Simulation summary

amorphous 4:2:3 indium-gallium-zinc oxide, O atom (bonded to 3 In and 1 Zn; 2.79 Å from the defect) at an O vacancy holding one H (charge -1; as H on metal; the missing O was bonded to 1 In, 1 Ga and 2 Zn; nearest metals In at 1.4 Å, In at 2.1 Å, In at 2.1 Å, Zn at 3.0 Å and Ga at 3.4 Å)
functional: LAK on r2SCAN geometries
remark: such values missed their lab check; a learned potential made the glass; metals trap two of the electrons, and in HSE06 such forms are almost never as stable as charge +1
¹⁷O quadrupolar coupling constant C_Q: 3.55 MHz

amorphous InGaZnO4 of low density (5.24 g/cm³), O atom (bonded to 2 In and 2 Zn; 3.04 Å from the defect) at interstitial H (charge -1; as H on metal; nearest metals Ga at 1.6 Å, In at 2.7 Å, Ga at 2.7 Å, Ga at 2.9 Å and Zn at 2.9 Å)
functional: HSE06 on r2SCAN geometries
remark: such values missed their lab check; a learned potential made the glass; usually not the lowest form at this charge
¹⁷O quadrupolar coupling constant C_Q: 3.98 MHz

a-In-Zn-O (cation ratio In:Zn = 1:1), O atom (bonded to 2 In and 1 Zn; 2.74 Å from the defect) at interstitial H (charge -1; as H on metal; nearest metals Zn at 1.7 Å, In at 1.8 Å, Zn at 2.7 Å, Zn at 2.8 Å and Zn at 2.8 Å)
functional: HSE06 on r2SCAN geometries
remark: such values missed their lab check; a learned potential made the glass; usually not the lowest form at this charge
¹⁷O quadrupolar coupling constant C_Q: 4.35 MHz

amorphous In-Ga-Zn oxide (In:Ga:Zn = 2:1:3), O atom (bonded to 2 In and 2 Zn; 3.24 Å from the defect) at an O vacancy holding one H (charge +1; as H on metal; the missing O was bonded to 1 In, 2 Ga and 1 Zn; nearest metals Ga at 1.8 Å, Zn at 2.0 Å, Ga at 2.3 Å, In at 2.6 Å and In at 3.3 Å)
functional: HSE06 on r2SCAN geometries
remark: such values missed their lab check; a learned potential made the glass
¹⁷O quadrupolar coupling constant C_Q: -1.91 MHz

a-In-Zn-O (cation ratio In:Zn = 1:3), O atom (bonded to 1 In and 3 Zn; 3.59 Å from the defect) at an O vacancy (charge 0; the missing O was bonded to 1 In and 3 Zn; nearest metals Zn at 1.7 Å, Zn at 1.9 Å, In at 2.2 Å, Zn at 2.4 Å and Zn at 3.1 Å)
functional: HSE06 on r2SCAN geometries
remark: such values missed their lab check; a learned potential made the glass; it may ionize in a larger cell
¹⁷O quadrupolar coupling constant C_Q: 2.40 MHz

amorphous 2:3:1 indium-gallium-zinc oxide, O atom (bonded to 1 In, 1 Ga and 1 Zn; 2.08 Å from the defect) at an O vacancy holding two H (charge +2; as one H on metal and a hydroxyl; the missing O was bonded to 2 In, 1 Ga and 1 Zn; nearest metals Ga at 1.8 Å, In at 2.2 Å, Zn at 2.5 Å, In at 2.5 Å and In at 3.6 Å)
functional: DFT-r2SCAN
remark: such values missed their lab check; a learned potential made the glass
¹⁷O quadrupolar coupling constant C_Q: 4.37 MHz
quadrupolar asymmetry parameter ηQ: 0.28

am-In2O3, O atom (bonded to 4 In at 2.03 to 2.21 Å), pristine, quenched model 1
functional: r2SCAN with semicore states
remark: such values missed their lab check; a learned potential made the glass
¹⁷O quadrupolar coupling constant C_Q: -2.51 MHz

amorphous 1:1:4 indium-gallium-zinc oxide, O atom (bonded to 2 In and 2 Zn at 1.94 to 2.63 Å), pristine, quenched model 2
functional: r2SCAN with semicore states
remark: such values missed their lab check; a learned potential made the glass
¹⁷O quadrupolar coupling constant C_Q: 3.75 MHz

amorphous In-Ga-Zn oxide (In:Ga:Zn = 2:1:1), O atom (bonded to 1 In, 1 Ga and 1 Zn at 1.83 to 2.08 Å) (the lower in coupling of 2 such), defect-free, quenched sample 5
functional: DFT-r2SCAN
remark: such values missed their lab check; a learned potential made the glass
¹⁷O quadrupolar coupling constant C_Q: 5.31 MHz
quadrupolar asymmetry parameter ηQ: 0.32

amorphous 5:1:3 indium-gallium-zinc oxide, O atom (bonded to 2 In and 2 Zn at 1.97 to 2.22 Å), pristine, quenched model 1
functional: HSE06 on r2SCAN geometries
remark: such values missed their lab check; a learned potential made the glass
¹⁷O quadrupolar coupling constant C_Q: -2.37 MHz

amorphous 1:2:1 indium-gallium-zinc oxide, O atom (bonded to 1 In and 2 Ga at 1.89 to 2.10 Å), pristine, quenched model 1
functional: r2SCAN with semicore states
remark: such values missed their lab check; a learned potential made the glass
¹⁷O quadrupolar coupling constant C_Q: 4.84 MHz

a-In-Ga-O (cation ratio In:Ga = 1:1), O atom (bonded to 2 In and 1 Ga; to 3 In and 1 Ga without the defect; 3.78 Å from the defect) at interstitial H (charge -1; as a hydroxyl; nearest metals Ga at 2.4 Å, In at 2.6 Å, In at 2.7 Å, Ga at 2.8 Å and Ga at 2.9 Å)
functional: HSE06 on r2SCAN geometries
remark: such values missed their lab check; a learned potential made the glass; the structure isn't a minimum in HSE06; metals trap two of the electrons, and in HSE06 such forms are almost never as stable as charge +1; includes a lasting rearrangement of the glass; the sign means little, as η is near 1
¹⁷O quadrupolar coupling constant C_Q: -2.87 MHz

amorphous 3:1:2 indium-gallium-zinc oxide, O atom (bonded to 2 In and 1 Zn at 1.87 to 2.06 Å), pristine, quenched model 2
functional: r2SCAN with semicore states
remark: such values missed their lab check; a learned potential made the glass
¹⁷O quadrupolar coupling constant C_Q: 3.39 MHz

amorphous 1:3:2 indium-gallium-zinc oxide, O atom (bonded to 2 Ga and 2 Zn at 1.88 to 2.24 Å), pristine, quenched model 1
functional: LAK on r2SCAN geometries
remark: such values missed their lab check; a learned potential made the glass
¹⁷O quadrupolar coupling constant C_Q: 3.55 MHz

amorphous 1:3:6 indium-gallium-zinc oxide, O atom (bonded to 2 Ga and 2 Zn; 2.65 Å from the defect) at an O vacancy holding one H (charge -1; as H on metal; the missing O was bonded to 2 Ga and 1 Zn; nearest metals Ga at 1.8 Å, Zn at 2.0 Å, Ga at 2.4 Å, Zn at 2.5 Å and Zn at 3.1 Å)
functional: DFT-r2SCAN
remark: such values missed their lab check; a learned potential made the glass; it may ionize in a larger cell; metals trap two of the electrons, and in HSE06 such forms are almost never as stable as charge +1; the sign means little, as η is near 1
¹⁷O quadrupolar coupling constant C_Q: -4.02 MHz
quadrupolar asymmetry parameter ηQ: 0.91

amorphous 5:1:6 indium-gallium-zinc oxide, O atom (neighbours Zn at 2.01 Å (which has 5 O), In at 2.12 Å (6 O), In at 2.17 Å (6 O), In at 2.23 Å (5 O); 2.52 Å from the defect) at an O vacancy holding two H (charge 0; as two H on metals; the missing O was bonded to 1 In, 1 Ga and 1 Zn; nearest metals Zn at 1.9 Å, Ga at 1.9 Å, In at 2.3 Å, Zn at 3.4 Å and Zn at 3.5 Å)
functional: LAK on r2SCAN geometries
remark: such values missed their lab check; a learned potential made the glass
¹⁷O quadrupolar coupling constant C_Q: -1.49 MHz
quadrupolar asymmetry parameter ηQ: 0.33

amorphous 3:1:1 indium-gallium-zinc oxide, O atom (bonded to 3 In and 1 Zn; 3.09 Å from the defect) at an O vacancy holding two H (charge +2; as one H on metal and a hydroxyl; the missing O was bonded to 2 In and 2 Zn; nearest metals In at 2.0 Å, Zn at 2.2 Å, In at 2.4 Å, Zn at 2.7 Å and Zn at 3.1 Å)
functional: DFT-r2SCAN
remark: such values missed their lab check; a learned potential made the glass
¹⁷O quadrupolar coupling constant C_Q: 3.24 MHz
quadrupolar asymmetry parameter ηQ: 0.62

am-Ga2O3, O atom (bonded to 3 Ga at 1.80 to 2.01 Å), pristine, quenched model 3
functional: LAK on r2SCAN geometries
remark: such values missed their lab check; a learned potential made the glass
¹⁷O quadrupolar coupling constant C_Q: 5.36 MHz

amorphous 4:1:1 indium-gallium-zinc oxide, O atom (bonded to 2 In and 2 Zn; to 2 In, 1 Ga and 1 Zn without the defect; 2.80 Å from the defect) at an O vacancy holding one H (charge -1; as H on metal; the missing O was bonded to 2 In, 1 Ga and 1 Zn; nearest metals Zn at 1.8 Å, In at 1.8 Å, Zn at 2.5 Å, In at 2.7 Å and In at 3.5 Å)
functional: DFT-r2SCAN
remark: such values missed their lab check; a learned potential made the glass; it may ionize in a larger cell; metals trap two of the electrons, and in HSE06 such forms are almost never as stable as charge +1
¹⁷O quadrupolar coupling constant C_Q: 2.96 MHz
quadrupolar asymmetry parameter ηQ: 0.76

a-In-Zn-O (cation ratio In:Zn = 1:5), O atom (bonded to 4 Zn; 1.91 Å from the defect) at an O vacancy (charge +2; the missing O was bonded to 4 Zn; nearest metals Zn at 1.7 Å, Zn at 2.1 Å, Zn at 2.9 Å, Zn at 2.9 Å and Zn at 3.0 Å)
functional: DFT-r2SCAN
remark: such values missed their lab check; a learned potential made the glass
¹⁷O quadrupolar coupling constant C_Q: 2.11 MHz
quadrupolar asymmetry parameter ηQ: 0.77

a-In-Ga-O (cation ratio In:Ga = 3:1), O atom (neighbours In at 2.15 Å (which has 5 O), In at 2.16 Å (5 O), In at 2.30 Å (6 O), In at 2.33 Å (6 O); 1.95 Å from the defect) at an O vacancy (charge +2; the missing O was bonded to 4 In; nearest metals In at 2.0 Å, In at 2.2 Å, In at 2.3 Å, In at 3.0 Å and Ga at 3.2 Å)
functional: HSE06 on r2SCAN geometries
remark: such values missed their lab check; a learned potential made the glass
¹⁷O quadrupolar coupling constant C_Q: -2.88 MHz
quadrupolar asymmetry parameter ηQ: 0.65

amorphous 1:1:2 indium-gallium-zinc oxide, O atom (bonded to 2 In and 2 Zn; 3.66 Å from the defect) at interstitial H (charge +1; as a hydroxyl; nearest metals In at 2.5 Å, Zn at 2.5 Å, In at 2.7 Å, In at 2.7 Å and Zn at 2.7 Å)
functional: HSE06 on r2SCAN geometries
remark: such values missed their lab check; a learned potential made the glass
¹⁷O quadrupolar coupling constant C_Q: 2.42 MHz

a-In-Zn-O (cation ratio In:Zn = 5:1), O atom (neighbours In at 2.05 Å (which has 4 O), In at 2.07 Å (5 O), In at 2.11 Å (5 O); 2.75 Å from the defect) at an O vacancy (charge 0; the missing O was bonded to 3 In; nearest metals In at 1.9 Å, In at 2.5 Å, In at 2.5 Å, In at 3.1 Å and In at 3.3 Å)
functional: DFT-r2SCAN
remark: such values missed their lab check; a learned potential made the glass; it may ionize in a larger cell
¹⁷O quadrupolar coupling constant C_Q: 4.87 MHz
quadrupolar asymmetry parameter ηQ: 0.15